DFT results

1. Re₃S₃SeTe₂ in No. 8: LDA density of states within about 0.2 eV of the Fermi level 0.583 states/eV per atom, largest spin moment on one atom 0.000 μB
2. Mg₂ScPd₃ in No. 123, +3% uniaxial strain along [110]: r2SCAN+SOC density of states within about 0.2 eV of the Fermi level 0.389 states/eV per atom, uniaxial stress, positive in tension 3.747 GPa
3. SnGe in No. 186: HSE06 density of states within about 0.2 eV of the Fermi level 0.008 states/eV per atom
4. BaLaIr in No. 156: TPSS density of states within about 0.2 eV of the Fermi level 0.495 states/eV per atom, mean Fermi velocity 3.736 10⁵ m/s
5. CoMn₃Ni₄ in No. 123: TASK (remark: not the ground state) density of states within about 0.2 eV of the Fermi level 0.498 states/eV per atom, spin polarisation near the Fermi level -49.51 %, largest spin moment on one atom 3.659 μB
6. Sn3S5Te in Cm, on the lattice of W3S5Te: LDA density of states within about 0.2 eV of the Fermi level 0.352 states/eV per atom
7. BaIrNiCu in No. 160: rMS-RPBEl density of states within about 0.2 eV of the Fermi level 0.700 states/eV per atom, mean Fermi velocity 2.433 10⁵ m/s
8. SrIn₄ in No. 139: LDA density of states within about 0.2 eV of the Fermi level 0.255 states/eV per atom
9. Cd₂HgO₃ in No. 166: PBEsol density of states within about 0.2 eV of the Fermi level 0.141 states/eV per atom, shear modulus (Hill average) 12.35 GPa, Young's modulus (Hill average) 35.72 GPa, elastic constant C11 131.5 GPa, elastic constant C12 75.92 GPa, elastic constant C13 94.13 GPa
10. Al₄Pt₂GaGe in No. 187: BLYP density of states within about 0.2 eV of the Fermi level 0.269 states/eV per atom
11. Nb₂Pd in No. 140: MS2 density of states within about 0.2 eV of the Fermi level 1.087 states/eV per atom
12. MgPtH₄ in No. 71: MS2 density of states within about 0.2 eV of the Fermi level 0.009 states/eV per atom